We ran DFT-PBEsol on Pb substituting for Sn (next to 4 S and 2 Se) in ZrSnS3Se [C2/m] (1 in 4) and found that its substitutional energy is 1.03 eV.